r2SCAN on HSE06 geometries gives B on Ga's site next to Fe on Ga's site in wurtzite GaN (P63mc) (charge 0, spin 5/2, about C1 symmetry, nucleus: Ga with 4 N at 1.95 to 1.96 Å, 3.21 Å from the atom with the most spin) (remark: the isotropic part lacks core polarization; in a test radical the isotropic part was over 25% off the all-electron value) an isotropic hyperfine parameter a(⁶⁹Ga) of 7.15 MHz and a b(⁶⁹Ga) (axial hf term, A∥ = a + 2b) of 1.01 MHz.